Crystal	Space group	Case	Functional	Calculated bandgap [eV]
ScAgSeTe	R-3m	at 1 GPa	r2SCAN+SOC	1.1
orthorhombic Pd4TaTiZn2	Cmmm	-	optPBE-vdW	0.0
rhombohedral Ba4HIN2	R-3m	+1.5% uniaxial strain along [0001]	r2SCANh	2.0
MgCd4S2Se3	R3m	-4.5% uniaxial strain along [0001]	HSE06	1.9
Ba2LuPO6	Fm-3m	+0.8% biaxial strain in the (001) plane	PBEsol+D3(BJ)	4.5
rhombohedral Co3GaMg2	R-3m	-1% biaxial strain in the (0001) plane	r2SCAN+rVV10	0.0
Sr3FeNb2O9	P-3m1	-	PBEsol+DMFT	1.1
tetragonal Au2CoO2S2Sr2	I4/mmm	-	HSE06	0.0
monoclinic H2OSn2	C2/m	on the lattice of Sn2OF2	HSE06	0.7
orthorhombic AgHfPdPt	Pmmm	-	rSCAN	0.0
Zr2WNi	P4/mmm	-	MS0	0.0
orthorhombic IrPtRhTi	Pmmm	-	HSEsol	0.0